Within PBEsol, Sc₃SiC (Pm3̄m, #221) is found to have a unit cell dimension a of 4.385 Å, a ρ_calc of 3.446 g/cc and a mean nearest-neighbor separation of 2.374 Å.
Within r2SCAN, SnSb₂As (Pmm2, #25) is found to have a unit cell dimension a of 4.152 Å, a b of 5.954 Å, a c lattice constant of 4.535 Å, a ρ_calc of 6.476 g/cc, a mean nearest-neighbor separation of 2.825 Å and an average distance d_avg from Sb to the 6 nearest atoms of 3.061 Å.